1. simple cubic Sn: PBE DOS within ~0.4 eV of E<sub>F</sub> 0.582 states/eV per atom, max. Γ phonon freq. (computed cell) 108.7 cm-1